{"formula": "amorphous In-Zn oxide (In:Zn = 2:1)", "case": "O atom (bonded to 3 In; 2.56 Å from the defect) at an O vacancy with one H 3.1 Å away (charge -1; as H on metal; the missing O was bonded to 3 In; the metals nearest to the vacant site are In at 1.5 Å, In at 2.1 Å, In at 2.4 Å, Zn at 2.4 Å and In at 3.6 Å)", "xc": "LAK on r2SCAN geometries", "remark": "such values missed their lab check; a learned potential made the glass; it may ionize in a larger cell; metals trap two of the electrons, and in HSE06 such forms are almost never as stable as charge +1; includes a lasting rearrangement of the glass", "nuclear quadrupole coupling constant C_Q of ¹⁷O [MHz]": 5.19}